First-principles data

According to r2SCAN shifted to the HSE06 gap, BaF8PuRb2 (space group I-4m2) has an onset of direct absorption at 1 per μm of 5.92 eV, a theoretical onset above band gap of 1.99 eV, an onset of direct absorption at 10 per μm of 6.02 eV, a direct absorption at 589 nm of 0.00 per μm and an efficiency of an ideal solar cell 0.5 μm thick by direct absorption of 0.0 %.